We ran PBEsol on HSE06 geometries on a hydrogen–nitrogen defect pair (Hᵢ–Nᵢ) in GaN (gallium nitride) (charge +1, spin 1/2, about C1 symmetry, nucleus: Ga with 4 N at 1.89 to 1.97 Å, 2.74 Å from the atom with the most spin) and found that its ⁶⁹Ga quadrupolar coupling constant CQ is 43.9 MHz and its site spin magnetisation (Voronoi-cell integration) is 0.025 electrons.